1. CsAg2VSeS3 (space group Pna21): r2SCAN+rVV10 shear modulus 9 GPa, Young's modulus 24 GPa
2. ordered Mg0.5Cd0.5O (space group Pna21): DFT-r2SCAN shear modulus 32 GPa, Young's modulus 88 GPa